DFT results

Formula; Case; Theory; Remark; Result
interstitial O₂ molecule in amorphous In-Ga-Zn oxide (In:Ga:Zn = 2:1:3); at a site beside a void where it rests at charge 0 as a triplet O2 molecule, with O bonded to Zn at 2.29 Å, and O bonded to In at 2.55 Å; DD-PBE0; "a learned potential made the glass; not checked against measurements, and a related check on crystals missed; one site in one model; includes a lasting rearrangement of the glass"; effective correlation energy U 0.02 eV
interstitial H in the Si₃N₄/Si(001) interface region; Δz = 0.2 Å into Si from interface 2, 1 N bonded in the +1 state, 1 Si in the -1 state; HISS; "one site in one model; includes a wider rearrangement of the stack; its depth differs with its charge; the same calculation in HSE06 missed its lab check"; effective correlation energy U_eff at charge state 0 -3.50 eV